First-principles data

| formula | space group | case | experimental value | theory | remark | result |
|---|---|---|---|---|---|---|
| Co2InSb | C2/m | (100) surface, 6.0 Å film | - | MACE-MPA-0 (machine-learned potential) | - | surface energy σ 1.1 J/m^2 |
| Co₃Ir | #25 | - | - | RPBE | doubtful: it includes the strain energy of another functional's geometry | formation energy from the elements 0.0 eV atom⁻¹ |
| GaBSb2 | P-4m2 | neutral B interstitial, 64-atom cell | - | PBE | - | greatest distance moved by any host atom 0.777 angstrom |
| PtPdGeSi | #26 | (010) surface plane, d_slab = 18.3 Å | - | PBEsol | - | workfunction 4.3 eV |
| ordered CdS₀.₆Se₀.₂Te₀.₂ | #160 | (11-20) surface plane, d_slab = 8.5 Å | - | PBE+D3(BJ) | doubtful: it includes the strain energy of another functional's geometry | surface energy σ 0.4 J/m^2 |
| ScAuSi | #187 | Ti(Sc) center (site 1 of 2), 12.5% Ti substitution | - | r2SCAN | - | average DOS within approximately ±0.4 eV of the Fermi level 0.340 states/eV per atom |
| SrHBr | #129 | V(Br)⁰ center, periodic cell with 24 atoms | - | AM05 | - | total magnetic moment per cell 1 μ_B; maximum atom-resolved spin moment 0.159 μ_B |
| HgSbSeS₂ | - | 2D sheet | - | GLLB-SC | - | harmonic mean of the directional hole effective masses 0.574 mₑ |
| ordered In₀.₅Ga₀.₅Se | #160 | 2D sheet, 3L | - | PBEsol+D3(BJ) | - | calculated lowest direct bandgap 0.777 eV |
| 4H-SnS2 | P63mc | sheet, 4 layers | SnS2 (P-3m1): electron affinity = 4.16 eV (single crystal, 300 K, slight surface contamination, possible band bending, XPS and IPES) | LDA | doubtful | E_vac − E_CBM 5.7 eV |
| CsCl-type CoSi | #221 | Pt(Co) center, 12.5% Pt substitution | - | LDA | - | average DOS within approximately ±0.4 eV of the Fermi level 0.809 states/eV per atom; spin polarisation in the vicinity of the Fermi level -13.97 %; total magnetic moment per cell 1.434 μ_B; maximum atom-resolved spin moment 0.229 μ_B |
| NbSe₂ | #194 | 2D sheet, 2L | - | PBEsol | - | average DOS within approximately ±0.2 eV of the Fermi level 0.847 states/eV per atom |
| Nb2GeS | Imm2 | (010) surface, 3.5 Å film | - | PBE | doubtful: it includes the strain energy of another functional's geometry | surface energy σ 1.8 J/m^2 |
| W2MoSi6 | C222 | Mn substituting for Mo, 1 in 4 | - | r2SCAN | doubtful: the moment doesn't fit the electron count, so bands are partly filled on this k-mesh | calculated E_gap (HOMO-LUMO) 0.000 eV |
| Ag₃Cd | #58 | - | - | MACE-MPA-0 (machine-learned potential) | - | volume per atom 19 Å³/atom |
| ordered Zr₀.₂₅Ti₀.₇₅GeSi | #21 | - | - | LDA | - | average DOS within approximately ±0.4 eV of the Fermi level 0.359 states/eV per atom |
| 4H-ZnS | #186 | (10-10) surface plane, d_slab = 16.7 Å | - | SCAN | doubtful: it includes the strain energy of another functional's geometry | surface energy σ 0.7 J/m^2 |
| Cs2PtF6 | Fm-3m | - | - | PBEsol | - | formation energy from the elements -2.2 eV atom⁻¹ |
| Al3PAs2 | P3m1 | (11-20) surface, 6.0 Å film | - | PBE | - | surface energy σ 0.8 J/m^2 |
| LiBC5 | Amm2 | (010) surface, 3.8 Å film | - | PBE | - | workfunction 5.7 eV |
| Sc3InN4 | Pm-3m | - | - | PBE | - | volume per atom 12 Å³/atom |
| ordered Mg₀.₂₅Zn₀.₇₅F₂ | #71 | - | - | PBEsol | - | average distance from Mg to its 6 nearest neighbors 1.999 angstrom |
| Hf₂Ti₂CN | #65 | (010) surface plane, d_slab = 3.8 Å | - | rev-vdW-DF2 | - | average DOS within approximately ±0.2 eV of the Fermi level 1.093 states/eV per atom |
| Ge4S2SeTe | Cm | sheet, 1 layer | - | SCAN | doubtful | E_vac − E_CBM 3.6 eV |